LaNiSb₂ (100) surface (P4/nmm), terminated by LaNiSb₂ over LaNiSb₂ | r²SCAN | surface energy γ: 0.83 J/m²
Zr6FeAl2 (P-62m), (10-10) surface, ending in Zr over Al | r²SCAN | surface energy γ: 1.76 J/m²
C₂PSe₃Y₆ (201̄) surface (C2/m), terminated by a half-occupied layer of Se over 2 Y | r²SCAN | surface energy γ: 1.28 J/m²
Bi₂CaO₅ (021) surface (Cmcm), terminated by a half-occupied layer of O over Ca | r²SCAN | surface energy γ: 0.46 J/m²
Cu₄Te₄Ti (101) surface (I4̄2m), terminated by a half-occupied layer of Cu over Te | r²SCAN | surface energy γ: 0.45 J/m²
FeNi₂O₁₂P₃Sr (010) surface (Imma), terminated by a half-occupied layer of O over a half-occupied layer of SrPO₂, a half-occupied layer of O and NiO₂ | r2SCAN+U | surface energy γ: 0.79 J/m²
BaCa₂Se₄Sr (111) surface (P2/m), terminated by BaCa2Se4Sr over BaCa2Se4Sr | r2SCAN+rVV10 | surface energy γ: 0.49 J/m²
Ba₂In₄PdPt (100) surface (Amm2), terminated by a half-occupied layer of BaPd over In | r²SCAN | surface energy γ: 0.89 J/m²
AlC₂Ta₂Ti (101̄0) surface (P6₃/mmc), terminated by 0.5 Al (out of TiAl) over Ta (out of TaC), C (out of TaC), TiAl₀.₅ (out of TiAl) and TaC | r²SCAN | surface energy γ: 2.25 J/m²
CoN₂Sr₂ (001) surface (I4/mmm), terminated by Sr over N | r²SCAN | surface energy γ: 0.70 J/m²
β-O₉P₂Zr₂ (201) surface, terminated by O (out of ZrO) over 2 O, OP, Zr (out of ZrO) and O | r²SCAN | surface energy γ: 0.88 J/m²
CoGeMn₂ (010) surface (Imm2), terminated by CoGeMn2 over CoGeMn2 | r²SCAN | surface energy γ: 1.53 J/m²
PtYZn (100) surface (Pnma), terminated by Y over Zn | r²SCAN | surface energy γ: 1.40 J/m²
CuLa₃S₇Si (112̄0) surface (P6₃), terminated by a half-occupied layer of Cu₂Si₂S₂ over 2 S | r²SCAN | surface energy γ: 0.90 J/m²
C24H32CuN4O6 (P-1), (011) surface, ending in H (out of 3 H) over 2 H (out of 3 H) and 2 H | r2SCAN+rVV10 | surface energy γ: 0.19 J/m²
Ir₂NbTi (102) surface (P4/mmm), terminated by Ir over TiNb | r²SCAN | surface energy γ: 2.19 J/m²
Ca₅Pt₃ (100) surface (I4/mcm), terminated by Ca over Pt | r²SCAN | surface energy γ: 0.88 J/m²
VNiSi (Pnma), (100) surface, ending in V over Ni | r²SCAN | surface energy γ: 2.72 J/m²
AsIn₃SSe₂ (010) surface (Pmn2₁), terminated by In over Se | r2SCAN+rVV10 | surface energy γ: 0.63 J/m²
Cl₆OSr₄ (112̄0) surface (P6₃mc), terminated by Cl (out of SrCl₂) over SrCl (out of SrCl₂) and Sr₂OCl₂ | r2SCAN+rVV10 | surface energy γ: 0.40 J/m²
layered LiNbO₂ (101̄0) surface, terminated by Nb (out of NbO₂) over 2 O (out of NbO₂) and 2 Li | r²SCAN | surface energy γ: 1.87 J/m²
Yb₂(C₂O₄)(HPO₃)₂·4H₂O (011̄) surface (P1̄), terminated by H over OH | r²SCAN | surface energy γ: 0.31 J/m²
CaPSn (100) surface (P4/nmm), terminated by a half-occupied layer of CaPSn over CaPSn | r2SCAN+rVV10 | surface energy γ: 0.87 J/m²
BiGeMnO₅ (110) surface (C2/c), terminated by O over GeO | r2SCAN+U | surface energy γ: 0.86 J/m²